Calculated properties

HSE06-D3(BJ)//r2SCAN+rVV10 with a CCSD(T) cluster correction run on OH-terminated α-quartz SiO₂(0001) (geminal silanols, 9.7 OH/nm²), etch step (*O)2SiF2 + Cl2(g) → (*O)SiClF2 + *OCl (Cl2 breaking the Si-O back bond), 1.44 nm² cell (remark: r2SCAN+rVV10 missed its lab check on barriers; a ligand bridges two atoms, which the equation doesn't show; a lower path may exist) finished: reverse activation energy = 0.70 eV
HSE06-D3(BJ)//r2SCAN+rVV10 run on Si(001) 2×1 surface with the first layer replaced by Ge, without co-adsorbates, reaction BH* → B* + H* (decomposition of an adsorbed fragment; the group's H moves to a surface Ge atom that is two bonds from its site) bridging the two atoms of one dimer (Ge and Ge), 2.36 nm² cell (remark: r2SCAN+rVV10 missed its lab check on barriers; other bonds change too) finished: reverse activation energy = 1.66 eV
DFT-HSE06 run on threefold-coordinated Si atom bonded to two Ge and one Si close to the interface between a HfO₂/SiO₂ bilayer and Si₀.₇₅Ge₀.₂₅(001) epitaxially strained to Si, 0.6 Å into the Si0.75Ge0.25 from interface 4, the lower (001) face of Si0.75Ge0.25 against SiO2, total charge +1, reaction: Si-H → bare Si + H in a nearby bond (remark: one path at one site in one model; this method missed its lab check) finished: reverse activation energy = 0.74 eV
HSE06-D3(BJ)//r2SCAN+rVV10 run on bare monoclinic HfO2(001), etch step *Hf + *OH + HBr(g) → *Hf-Br + H2O(g) (HBr turning OH into H2O; once the site has reacted with 1 HBr), 1.06 nm² cell (remark: not checked against measurements; a higher saddle may lie on the way; a lower path may exist; the reference surface relaxed to a lower form; the saddle covers only a later part of the step; the saddle covers only part of the step; the surface is metastable, as it has a lower form) finished: reverse barrier from the adsorbed products = 0.42 eV
HISS run on Si₂O≡Si• centre near the interface of SiO₂ on Si₀.₇₅Ge₀.₂₅(001) pseudomorphically strained to Si, 0.7 Å into the Si0.75Ge0.25 from interface 2, total charge -1, reaction: Si-H + H in a bond of the channel → bare Si + H2 (remark: one path at one site in one model; the bonds that change differ from those named; the products have a lower arrangement; the same calculation in HSE06 missed its lab check) finished: reverse activation energy = 0.26 eV, reaction energy ΔE_r (E_FS − E_IS) = 0.96 eV
HSE06-D3(BJ)//r2SCAN+rVV10 with a ωB97M-V cluster correction run on Si(111) with one F on each top Si atom, etch step (*Si)3SiF + H(g) → (*Si)2SiHF + *Si• (H• breaking the Si-Si back bond), 1.15 nm² cell (remark: r2SCAN+rVV10 missed its lab check on barriers; its electronic state is in doubt; semilocal DFT tends to lower or remove radicals' barriers; the saddle may be that of another motion) finished: reverse activation energy = 0.96 eV
HISS run on vacant O site near the junction of SiO₂ with the (001) surface of Si, 0.0 Å into the Si from interface 1, total charge 0, reaction: Si-Si + HF → Si-F + H-Si (remark: one path at one site in one model; an end point may not be fully relaxed; more than one step, with one saddle converged; the path dips below its end; not checked against measurements) finished: reverse activation energy = 1.81 eV
DFT-HSE06 run on an O vacancy near the interface of amorphous SiO2 on amorphous InGaZnO4 (model 2), 0.5 Å into the amorphous InGaZnO4 from interface 1, total charge +2, reaction: H in the O vacancy + H on a nearby anion → the vacancy + H2 (remark: one path at one site in one model; an end point may not be fully relaxed; not checked against measurements) finished: reverse activation energy = 0.77 eV
HISS run on host O atom near the interface of a-Al₂O₃ on a-InGa₃Zn₂O₈, 6.5 Å into the amorphous InGa3Zn2O8 from interface 2, total charge +1, reaction: O-H → H on another O, sought towards the channel's middle (remark: one path at one site in one model; not checked against measurements) finished: reverse activation energy = 0.47 eV
r2SCAN+rVV10 run on β-Si₃N₄(0001) with a NH₂ coverage of 6.0 nm⁻² and a NH coverage of 6.0 nm⁻², etch step (*N)2(*NH)Si(NH2) + HF(g) → (*N)2(*NH)SiF + NH3(g) (HF replacing NH2, with a neighbouring group of the surface as the proton's relay), 1.50 nm² cell (remark: this method missed its lab check on barriers; a higher saddle may lie on the way; the saddle covers only a later part of the step; the saddle covers only part of the step) finished: reverse barrier from the adsorbed products = 2.19 eV